Computed values

Sr₂HfTiO₆ (I4/m) was studied in DFT (PBE) (remark: doubtful: the cell and its end members may not have kept one structure), where its enthalpy of mixing ΔH_mix from the I4/mcm end members SrTiO₃ and SrHfO₃ equals 9.051 meV per atom.